* As_Si defect 3.1 Å beneath the Ni-terminated (100) surface of δ-Ni₂Si, axes b < a < c: rev-vdW-DF2 (remark: this method missed its lab check on pure metals; run without spin, though it may be magnetic) segregation energy (from the like site 3.5 Å deep, negative if this site is favored) -0.04 eV
* B in place of one Si atom 4.5 Å below the Si-terminated CoSi2(111) surface: BEEF-vdW on rescaled rev-vdW-DF2 geometries (remark: the same calculation in rev-vdW-DF2 missed its lab check on pure metals; the thin clean slab is slightly more stable with its upper planes slid; a whole plane shifted sideways, so it may depend on the slab's size; reference state: a whole plane shifted sideways, so it may depend on the slab's size) segregation energy (from the like site 6.1 Å deep, negative if this site is favored) -0.06 eV
* Ag (elemental silver) (space group Fm3̄m), Cr_Ag at the ISF on the (111) plane: r²SCAN (remark: not checked against measurements) segregation energy (on the site nearest the fault plane, negative if bound) 0.007 eV, segregation energy (on the lowest site near the fault, negative if bound) 0.001 eV
* TiN (titanium mononitride) (space group Fm3̄m), Ti-site Sc at the energy barrier top for 1/2[11̄0] shear on (110): r²SCAN (remark: not checked against measurements) segregation energy (on the site nearest the fault plane, negative if bound) 0.202 eV, segregation energy (on the lowest site near the fault, negative if bound) 0.042 eV
* GaAs (gallium(III) arsenide) (space group F4̄3m), Mn_Ga at the ISF on the (111) plane, charge -1: HSE06 on r2SCAN geometries (VASP) (remark: not checked against measurements; uncertain by about 0.005 eV from the potential step across the fault) segregation energy (on the site nearest the fault plane, negative if bound, from the side of the polar fault on which the guest's energy is lower) -0.032 eV
* Re (space group P63/mmc), Zr on Re's site at the I2 stacking fault on (0001): r²SCAN (remark: not checked against measurements) segregation energy (on the site nearest the fault plane, negative if bound) -0.758 eV
* substitutional Zn at the Si site 3.0 Å below the Co/Si-terminated CoSi(100) surface: BEEF-vdW on rescaled rev-vdW-DF2 geometries (remark: the same calculation in rev-vdW-DF2 missed its lab check on pure metals) segregation energy (from the like site 4.4 Å deep, negative if this site is favored) 0.02 eV
* Zn_Ir defect 0.6 Å beneath the Si-terminated (011) surface of IrSi, axes b < a < c: r2SCAN+rVV10 on rescaled rev-vdW-DF2 geometries (remark: the same calculation in rev-vdW-DF2 missed its lab check on pure metals; reference state: a whole plane shifted sideways, so it may depend on the slab's size) segregation energy (from the like site 3.5 Å deep, negative if this site is favored) -0.13 eV
* NiAl (space group Pm-3m), Zr on Al's site at the antiphase boundary on (110), with a shift of 1/2[1-11], after sliding sideways from the ideal structure: PBEsol on r2SCAN geometries (remark: not checked against measurements) segregation energy (on the site nearest the fault plane, negative if bound) -0.251 eV
* HfN (hafnium mononitride) (space group Fm3̄m), Mn replacing Hf at the metal-centered coherent twin boundary (cations on the twin plane), (111),: PBEsol on r2SCAN geometries (remark: not checked against measurements) segregation energy (on the site nearest the fault plane, negative if bound) 0.360 eV, segregation energy (on the lowest site near the fault, negative if bound) 0.045 eV
* Si (space group Fd-3m), interstitial Cr at the coherent twin boundary on (111), charge +1: r²SCAN (remark: not checked against measurements) segregation energy (on the lowest site in the fault, negative if bound) -0.012 eV
* AlSb (aluminium antimonide) (space group F4̄3m), Fe_Al at the ISF on the (111) plane, charge 0: PBEsol on r2SCAN geometries (remark: not checked against measurements) segregation energy (on the site nearest the fault plane, negative if bound) -0.011 eV, segregation energy (on the lowest site near the fault, negative if bound) -0.020 eV
* one copper atom incorporated substitutionally on the silicon sublattice of tetragonal MoSi₂ at 2.3 Å below the Mo/Si-terminated (110) surface: rev-vdW-DF2 (remark: this method missed its lab check on pure metals; reference state: run without spin, though it may be magnetic) segregation energy (from the like site 4.5 Å deep, negative if this site is favored) 0.01 eV
* W (wolfram) (space group Im3̄m), substitutional Zr solute on the W site at a coherent (112) twin boundary: PBEsol on r2SCAN geometries (remark: not checked against measurements) segregation energy (on the site nearest the fault plane, negative if bound) -0.048 eV
* Al (space group Fm-3m), Sn on Al's site at the intrinsic stacking fault on (111): r2SCAN (VASP) (remark: not checked against measurements) segregation energy (on the site nearest the fault plane, negative if bound) -0.075 eV
* Ru (space group P63/mmc), Ta on Ru's site at the I2 stacking fault on (0001): r²SCAN (remark: not checked against measurements) segregation energy (on the site nearest the fault plane, negative if bound) -0.292 eV
* SiC (carborundum) (space group P6₃mc), one B atom replacing one C atom at the (3,1)-type single Shockley SF on (0001), 4H polytype, Zhdanov numbers counted towards the Si face, charge -1: r2SCAN (VASP) (remark: not checked against measurements; uncertain by about 0.005 eV from the potential step across the fault) segregation energy (on the site nearest the fault plane, negative if bound, from the bulk's cubic site, from the side of the polar fault on which the guest's energy is lower) -0.053 eV
* Hf (hafnium metal) (space group P6₃/mmc), substitutional Sn solute on the Hf site at the (0001) deformation fault (I2): r²SCAN (remark: not checked against measurements) segregation energy (on the site nearest the fault plane, negative if bound) -0.458 eV
* Rh (metallic rhodium) (space group Fm3̄m), substitutional Ru solute on the Rh site at a coherent (111) twin boundary: RPBE on r2SCAN geometries (remark: not checked against measurements) segregation energy (on the site nearest the fault plane, negative if bound) -0.027 eV
* Cl_Si defect 0.4 Å beneath the Sc-terminated (010) surface of ScSi, axes c < a < b, Cl relaxes off the site: RPBE on rescaled rev-vdW-DF2 geometries (remark: the same calculation in rev-vdW-DF2 missed its lab check on pure metals; reference state: run without spin, though it may be magnetic) segregation energy (from the like site 5.4 Å deep, negative if this site is favored) -2.26 eV
* InN (space group P63mc), Al on In's site at the I2 stacking fault on (0001), charge 0: r²SCAN (remark: not checked against measurements) segregation energy (on the site nearest the fault plane, negative if bound) 0.031 eV, segregation energy (on the lowest site near the fault, negative if bound) 0.001 eV, change in the fault energy per 1% of sites (estimated for a dilute random solution) -0.5 mJ/m²
* CdTe (cadmium(II) telluride) (space group F4̄3m), N_Te at the ISF on the (111) plane, charge -1: PBEsol on r2SCAN geometries (remark: not checked against measurements) segregation energy (on the site nearest the fault plane, negative if bound, from the side of the polar fault on which the guest's energy is lower) 0.032 eV, segregation energy (on the lowest site near the fault, negative if bound, from the side of the polar fault on which the guest's energy is lower) 0.017 eV
* GaSb (gallium(III) antimonide) (space group F4̄3m), Be_Ga at the ISF on the (111) plane, charge -1: r²SCAN (remark: not checked against measurements) segregation energy (on the site nearest the fault plane, negative if bound, from the side of the polar fault on which the guest's energy is lower) 0.051 eV, segregation energy (on the lowest site near the fault, negative if bound, from the side of the polar fault on which the guest's energy is lower) 0.016 eV
* Ge (germanium) (space group Fd3̄m), Li interstitial at an extrinsic (111) SF, charge +1: PBEsol on rescaled r2SCAN geometries (VASP) (remark: not checked against measurements) segregation energy (on the lowest site in or beside the fault, negative if bound) -0.101 eV
* InAs (indium(III) arsenide) (space group F4̄3m), substitutional Sb solute on the As site at a coherent (111) twin boundary, a rotation twin, charge 0: HSE06 on r2SCAN geometries (remark: not checked against measurements) segregation energy (on the site nearest the fault plane, negative if bound) -0.003 eV
* Mo (molybdenum) (space group Im3̄m), Mo-site Pt at the energy barrier top for 1/2[11̄1] shear on (110): r²SCAN (remark: not checked against measurements) segregation energy (on the site nearest the fault plane, negative if bound) -0.982 eV, change in the fault energy per 1% of sites (estimated for a dilute random solution) -55.4 mJ/m²
* ZnO (space group P63mc), Al on Zn's site at the I1 stacking fault on (0001), charge +1: r²SCAN (remark: not checked against measurements) segregation energy (on the site nearest the fault plane, negative if bound, from the side of the polar fault on which the guest's energy is lower) 0.029 eV, segregation energy (on the lowest site near the fault, negative if bound, from the side of the polar fault on which the guest's energy is lower) 0.002 eV
* Au (space group Fm-3m), Fe on Au's site at the intrinsic stacking fault on (111): RPBE on r2SCAN geometries (remark: not checked against measurements; an electronic state is unsure) segregation energy (on the site nearest the fault plane, negative if bound) 0.051 eV, segregation energy (on the lowest site near the fault, negative if bound) 0.005 eV
* AlAs (aluminium arsenide) (space group F4̄3m), interstitial hydrogen atom at a (110)-oriented antiphase boundary, after sliding sideways from the ideal structure, charge +1: r²SCAN (remark: not checked against measurements) segregation energy (on the lowest site in the fault, negative if bound) -1.566 eV
* P_Zr defect 4.3 Å beneath the Si-terminated (021) surface of ZrSi₂, axes c < a < b, P relaxes off the site: RPBE on rescaled rev-vdW-DF2 geometries (remark: the same calculation in rev-vdW-DF2 missed its lab check on pure metals; reference state: metastable, as a structure with a displaced host atom lies lower) segregation energy (from the like site 4.6 Å deep, negative if this site is favored) 0.15 eV
* Al₃Sc (scandium trialuminide) (space group Pm3̄m), substitutional Ti solute on the Sc site at a coherent (111) twin boundary: r²SCAN (remark: not checked against measurements; the reference site may not be converged) segregation energy (on the site nearest the fault plane, negative if bound) 0.050 eV, segregation energy (on the lowest site near the fault, negative if bound) 0.037 eV, change in the fault energy per 1% of sites (estimated for a dilute random solution) 1.3 mJ/m²
* Zr (zirconium) (space group P6₃/mmc), N interstitial at the (0001) I2 stacking fault: PBEsol on r2SCAN geometries (remark: not checked against measurements) segregation energy (on the lowest site in the fault, negative if bound) 0.016 eV